Calculated properties

ScInSe3 (space group I41/amd)
functional: r2SCAN+rVV10
average volume per atom: 26.4 Å3/atom

SiTeO5 (space group C2)
functional: r2SCAN+rVV10
average volume per atom: 12.7 Å3/atom

Sn6Ge (space group C2/c)
functional: r2SCAN meta-GGA
average volume per atom: 33.4 Å3/atom

Fe2Ir4ZnAl (space group P4/mmm)
functional: r2SCAN meta-GGA
average volume per atom: 13.5 Å3/atom

Mn4OsIr2Ga (space group P4/mmm)
functional: r2SCAN meta-GGA
average volume per atom: 13.8 Å3/atom

NaCoTaO4 (space group P21/c)
functional: r2SCAN+U
average volume per atom: 11.2 Å3/atom

Zr2OSe3 (space group P4/nmm)
functional: r2SCAN+rVV10
average volume per atom: 18.8 Å3/atom

BiSc2O5 (space group P21/c)
functional: r2SCAN+rVV10
average volume per atom: 12.6 Å3/atom

La2PtGe2 (space group P41212)
functional: r2SCAN meta-GGA
average volume per atom: 24.9 Å3/atom

La20Mn8AgC12Sb7 (space group Fm-3m)
functional: DFT (PBEsol)
average volume per atom: 21.9 Å3/atom

NbO2F (space group Cc), no spin
functional: r2SCAN+U+rVV10
average volume per atom: 13.8 Å3/atom

SrZnGa2S5 (space group P212121)
functional: r2SCAN meta-GGA
average volume per atom: 23.4 Å3/atom

PNTe (space group Pca21)
functional: r2SCAN+rVV10
average volume per atom: 18.8 Å3/atom

ZrNO4 (space group P-1)
functional: r2SCAN+rVV10
average volume per atom: 12.0 Å3/atom

Mg2TaN3 (space group Immm)
functional: B3LYP
average volume per atom: 10.4 Å3/atom

Zn3VO5 (space group P-1)
functional: r2SCAN+U
average volume per atom: 11.9 Å3/atom

YWSbO7 (space group P-1)
functional: r2SCAN+rVV10
average volume per atom: 12.0 Å3/atom

BiPtAlSe4 (space group P4/nmm)
functional: r2SCAN+rVV10
average volume per atom: 25.1 Å3/atom

Ba5Pa3Te12 (space group P-62m)
functional: r2SCAN+rVV10
average volume per atom: 39.3 Å3/atom

BaNi2N2 (space group I4/mcm)
functional: r2SCAN meta-GGA
average volume per atom: 16.4 Å3/atom

AuTaSbS5 (space group P-1)
functional: r2SCAN+rVV10
average volume per atom: 22.2 Å3/atom

Bi2CuGaO6 (space group R3)
functional: HSE06 hybrid DFT
average volume per atom: 12.0 Å3/atom

HfMnP (space group Pnma)
functional: revTPSS
average volume per atom: 13.9 Å3/atom

MnFe5 (space group P6/mmm)
functional: r2SCAN meta-GGA
average volume per atom: 13.7 Å3/atom

Cu4PtO5 (space group Cccm)
functional: r2SCAN+U+rVV10
average volume per atom: 11.1 Å3/atom

LaFe4Si2 (space group Cmmm)
functional: r2SCAN meta-GGA
average volume per atom: 15.7 Å3/atom

Ti2Nb6O11 (space group C2/m)
functional: r2SCAN+U
average volume per atom: 11.9 Å3/atom

Sn3MoO6 (space group P21/c)
functional: r2SCAN+rVV10
average volume per atom: 14.6 Å3/atom

GeTcO4 (space group I41md)
functional: r2SCAN meta-GGA
average volume per atom: 10.2 Å3/atom

Nb4B (space group R-3m)
functional: r2SCAN meta-GGA
average volume per atom: 16.1 Å3/atom

CaCoCrVSe6 (space group Cm)
functional: r2SCAN meta-GGA
average volume per atom: 22.8 Å3/atom

Ba3Mn3O7 (space group Cc)
functional: HSE06 hybrid DFT
average volume per atom: 15.6 Å3/atom